Calculated properties

HfTa (Pm-3m), -1.5% biaxial strain in the (001) plane by r2SCAN-L (remark: doubtful) => E<sub>strain</sub> -2.954 meV atom⁻¹